r2SCAN meta-GGA predicts that CuIn2S3Cl [R-3m] has a net magnetization of 0.0 μ_B/atom.